compound  case  functional  remark  ¹¹⁵In nuclear quadrupole coupling constant (C_Q) [MHz]  electric-field-gradient (EFG) asymmetry η
amorphous In-Zn-O with In:Zn = 5:1  In atom (bonded to 6 O; 2.92 Å from the defect) at interstitial H (charge +1; as a hydroxyl; nearest metals In at 2.6 Å, In at 2.7 Å, In at 2.8 Å, In at 2.9 Å and In at 3.1 Å)  r2SCAN  such values missed their lab check, which had only other elements; a learned potential made the glass  -114  0.84